First-principles data

1. La2CSe (P6_3/mmc): r²SCAN density 6.106 g/cm³, mean distance to the nearest neighbour 2.844 Å, lattice constant a 4.031 Å, lattice constant c 14.26 Å, mean distance from the La site to its 3 nearest neighbours 2.747 Å
2. Ba2V2O7 (C2/m): r2SCAN+D3(BJ) hole mass (harmonic mean over directions) 2.784 m_e, highest zone-centre vibration of the computed cell 913.4 cm⁻¹
3. Al5PSb4 (R3m): PET-OMAD-S (machine-learned potential) shear modulus (Hill average) 28.33 GPa, Young's modulus (Hill average) 72.48 GPa, elastic constant C11 96.20 GPa, elastic constant C12 35.02 GPa, elastic constant C13 30.52 GPa, elastic constant C33 108.0 GPa
4. Sc2InAlN4 (R3m): MACE-MPA-0 (machine-learned potential) bulk modulus 196 GPa
5. Y2RhAgAl4 (Amm2): MS2 computed band gap 0.00 eV
6. TiPtAuLi (I-4m2), lattice parameters set to TiPtAuCu values: PET-MAD-S 1.6 (machine-learned potential) lowest optical phonon at the zone centre (negative if imaginary) 82.71 cm⁻¹
7. Sn2Si2CGe3 (Pmm2): vdW-DF3-opt2 density of states within about 0.2 eV of the Fermi level 0.148 states/eV per atom
8. IrPtGe (P-62m): LDA density of states within about 0.2 eV of the Fermi level 0.817 states/eV per atom
9. TiV2WN4 (P3m1): HSE energy of formation -1.13 eV per atom
10. Ag8Al (I4/mmm), -1.5% biaxial strain parallel to (110): r²SCAN computed band gap 0.00 eV
11. Mg2ZnO3 (Immm), +2.4% [010]/[100] shear strain: GGA-PBEsol (remark: without LO-TO splitting) top optical phonon 489 cm⁻¹
12. NaKS (F-43m): HSE computed smallest direct gap 3.315 eV